Simulation summary

1. ordered Ga$_{0.6}$Al$_{0.4}$As$_{0.8}$Sb$_{0.2}$ (space group Cm, #8), neutral Al vacancy defect (Vac$_\text{Al}$) (site 1 of 2), 30-atom supercell, elemental reference states: r2SCAN meta-GGA formation energy 3.78 eV
2. Co$_2$AlGe$_2$ (space group P$\bar{3}$m1, #164), neutral Co vacancy defect (Vac$_\text{Co}$), 30-atom supercell, elemental reference states: BEEF-vdW (remark: doubtful: it includes the strain energy of another functional's geometry) formation energy 0.68 eV
3. Y2CS (space group R-3m), neutral S vacancy, 28-atom cell, from the pure elements: HSE06 hybrid DFT (remark: doubtful: it includes the strain energy of another functional's geometry) formation energy 4.80 eV
4. ordered Zr$_{0.5}$Ti$_{0.5}$Au$_3$ (space group C2/m, #12), neutral Ti on the Au site (Ti$_\text{Au}$) (next to 8 Au, 2 Ti and 2 Zr), 32-atom supercell, elemental reference states: r²SCAN+SOC (remark: doubtful: it includes the strain energy of another functional's geometry) formation energy 0.01 eV